First-principles data

ordered Sr2Mo0.5W0.5O4 (Cmmm, orthorhombic) by MS2 -> net magnetization 0.14 μB per atom
ordered Hg0.25Zn0.75S0.25Se0.75 (Cm, monoclinic), (010)-oriented surface, 10.0 Å slab by HSE06 hybrid DFT -> calculated smallest valence-to-conduction band gap at the same k-point 2.268 eV
K2Ti2O5 (C2/m, monoclinic), S substitutional on O (next to 1 Ti), 1-in-20 replacement by r2SCAN meta-GGA -> energy of substitution 2.45 eV
MoP2 (P21) by TASK -> mean density of states in a window of roughly ±0.4 eV centred on E_F 0.150 states/eV per atom
YPt2Ge (P63/mmc, hexagonal), (11-20)-oriented surface, 10.8 Å slab by r²SCAN+SOC -> E_vac − E_F 4.01 eV
Y8Ti, (100) film, about 10 Å thick ({110} on the underlying cubic axes), with Sc for the outermost Y by v2-sregTM -> E_vac − E_F 3.37 eV
Sr4Zn (I4/m), (101) surface, 14.9 Å film by vdW-DF-cx -> E_vac − E_F 1.05 eV
Zr2Ti2CrN5 (I4mm, tetragonal) by HLE17 (remark: not the ground state) -> mean density of states in a window of roughly ±0.4 eV centred on E_F 0.398 states/eV per atom, spin polarization near the Fermi level -4.20 %, largest single-site spin moment (m_max) 3.401 μB